Calculated properties

Compound; Symmetry; Case; Functional; Remark; ¹¹⁵In isotropic hyperfine constant [MHz]; ¹¹⁵In anisotropic HF coupling A_aniso (A∥ = A_iso + 2A_aniso) [MHz]
bixbyite In2O3; Ia-3; N on O's site next to N on O's site, charge +3, spin 1/2, about C1 symmetry, nucleus: In with 5 O at 2.09 to 2.20 Å and 1 N at 2.45 Å, 2.45 Å from the atom with the most spin; r²SCAN on HSE06 geometries; the isotropic part lacks core polarization; 109; 17.0